Simulation summary

Ba2IrPdO6 in Fm-3m (at the lattice parameters of Ba2IrNiO6) was studied in r²SCAN, where its mean density of states in a window of roughly ±0.2 eV centred on E_F equals 0.379 states/eV per atom. Ag2AsS3 in Imm2 (under biaxial strain of -4.5% in the (100) plane) was studied in r²SCAN (remark: doubtful: the average over energy may be far from the value at the Fermi level itself, and can even change the other way), where its mean density of states in a window of roughly ±0.2 eV centred on E_F equals 0.645 states/eV per atom. Hf2Ti2CN3 in Pmm2 was studied in rVV10, where its mean density of states in a window of roughly ±0.2 eV centred on E_F equals 0.372 states/eV per atom. Within SCAN, YZrPt4Al2 in P-6m2 is found to have a mean density of states in a window of roughly ±0.2 eV centred on E_F of 0.547 states/eV per atom. VSTe in P-6m2 was studied in HSE06+D3(BJ), where its mean density of states in a window of roughly ±0.2 eV centred on E_F equals 0.206 states/eV per atom, its degree of spin polarisation around E_F equals -30.11 % and its largest local spin magnetic moment μ_spin equals 1.393 Bohr magnetons. Nb5Ga in Cmmm was studied in HSE, where its mean density of states in a window of roughly ±0.2 eV centred on E_F equals 0.721 states/eV per atom. Sc2ZrN3 in I4/mmm was studied in MN15-L, where its mean density of states in a window of roughly ±0.2 eV centred on E_F equals 0.165 states/eV per atom. Within GGA-PBEsol, BaCuAs2 in Cmcm (under biaxial strain of -1.5% in the (001) plane) is found to have a mean density of states in a window of roughly ±0.2 eV centred on E_F of 0.338 states/eV per atom, a total energy per atom referenced to zero strain of 4.106 meV/atom and a ⟨σ_∥⟩ (tension positive) of -2.033 GPa. FeCo2PdN in P4/mmm (+1.12% shear strain between [110] and [001]) was studied in LDA+SOC, where its mean density of states in a window of roughly ±0.2 eV centred on E_F equals 1.095 states/eV per atom, its largest local spin magnetic moment μ_spin equals 2.576 Bohr magnetons and its magnitude of the largest atomic orbital magnetic moment equals 0.064 Bohr magnetons. Y3Co2Ga in P4/mmm (under biaxial strain of -1.5% in the (001) plane) was studied in GGA-PBEsol, where its mean density of states in a window of roughly ±0.2 eV centred on E_F equals 0.542 states/eV per atom, its degree of spin polarisation around E_F equals 11.56 %, its largest local spin magnetic moment μ_spin equals 0.698 Bohr magnetons, its total energy per atom referenced to zero strain equals 2.118 meV/atom and its ⟨σ_∥⟩ (tension positive) equals -1.420 GPa. Nb2GaC MAX phase (under biaxial strain of +2.4% in the (10-10) plane) was studied in r²SCAN, where its mean density of states in a window of roughly ±0.2 eV centred on E_F equals 0.434 states/eV per atom, its total energy per atom referenced to zero strain equals 17.43 meV/atom and its ⟨σ_∥⟩ (tension positive) equals 7.894 GPa. YV2Ga2 in I4/mmm (at a pressure of 5 GPa) was studied in HSE, where its mean density of states in a window of roughly ±0.2 eV centred on E_F equals 0.695 states/eV per atom. SrAg4Sb2 in R-3m (+3% strain applied along the [11-20] axis) was studied in SCAN+rVV10, where its mean density of states in a window of roughly ±0.2 eV centred on E_F equals 0.126 states/eV per atom. TiSTe in P-3m1 was studied in TM, where its mean density of states in a window of roughly ±0.2 eV centred on E_F equals 0.467 states/eV per atom. BaAuZn2Si in I4mm was studied in r²SCAN, where its mean density of states in a window of roughly ±0.2 eV centred on E_F equals 0.346 states/eV per atom, its orientationally averaged unscreened plasma frequency equals 5.119 eV, its ħω_p,ab equals 4.931 eV, its Drude plasma energy ħω_p along the c axis equals 5.476 eV, its orientation-averaged ρλ product equals 15.10 10⁻¹⁶ Ω m² and its ρ_0λ within the basal plane equals 14.71 10⁻¹⁶ Ω m². Within SOGGA11, Ti3Rh2Pt in P4/mmm (on the lattice of Sc3Rh2Pt) is found to have a mean density of states in a window of roughly ±0.2 eV centred on E_F of 1.687 states/eV per atom.